Ti2IrCo (R-3m, #166) was studied in BLYP (remark: doubtful: it includes the strain energy of another functional's geometry), where its energy of formation equals -0.65 eV per atom. MgCdHgS3 (C222, #21) was studied in DFT (PBEsol), where its energy of formation equals -0.73 eV per atom. Ca2Sn2SeS3 (I4/mmm, #139) was studied in rSCAN (remark: doubtful: it includes the strain energy of another functional's geometry), where its energy of formation equals -1.41 eV per atom. Within hybrid DFT (HSE06), CsRb2I3Br6 (C2/m, #12) is found to have an energy of formation of -1.08 eV per atom.